Calculated properties

Task: estimate the DFT-r2SCAN result for Sn at the fcc Rh Σ5 (210)[001] symmetric tilt GB (1 solute atom per 0.81 nm²) (remark: this method missed its lab check).
Answer: solute segregation energy to the lowest-energy site from a substitutional site in bulk Rh (negative if bound) -0.60 eV